Computed values

monoclinic ZrO2, Ga_Zr, charge +1, spin 1, about C1 symmetry, nucleus: Zr with 7 O at 2.06 to 2.27 Å, 3.72 Å from the atom with the most spin
functional: HSE06
remark: a lower, rearranged state exists
Voronoi spin population of the atom: -0.021 electrons
Ns↑ − Ns↓ in the atom's PAW sphere: -0.004 electrons
p-projected spin magnetization within the atom's PAW sphere: -0.001 electrons
d-projected spin magnetization within the atom's PAW sphere: -0.016 electrons